- ScCa2TaO6 (Fm-3m): PBEsol enthalpy of formation -3.2 eV atom⁻¹
- CaAgBi (P4/nmm, #129): r2SCAN enthalpy of formation -0.6 eV atom⁻¹
- CoCN₂ (cobalt cyanamide) (P6₃/mmc, #194): SevenNet-l3i5 (machine-learned potential) enthalpy of formation 0.3 eV atom⁻¹
- In4AlN4Sb (Imm2): SevenNet-l3i5 (machine-learned potential) enthalpy of formation -0.1 eV atom⁻¹
- PbZnTe₂ (P3m1, #156): r2SCAN enthalpy of formation -0.4 eV atom⁻¹
- Ba₄SiI₄ (C2/m, #12): PBEsol enthalpy of formation -1.5 eV atom⁻¹
- YbH₄N₂ (I4₁/amd, #141): SCAN (remark: doubtful: it includes the strain energy of another functional's geometry) enthalpy of formation -0.8 eV atom⁻¹
- CsLiTeBr₄Cl₂ (C2, #5): HSE06 enthalpy of formation -1.1 eV atom⁻¹